alpha-AlF3 (01-12), 6-fold coordinated site, top Al atom (originally bonded to 6 F) carrying 1 Me2amd (the surface has 1 F fewer; Me2amd = N,N'-dimethylacetamidinate), 1.92 nm^2 surface supercell by r2SCAN+rVV10 => q_Bader(Al) 2.64 e, total Bader charge on the ligands -0.75 e, Δz of the Al atom (positive outward) -0.09 Å, shortest Al–surface bond length 1.78 Å, number of remaining Al–surface bonds 5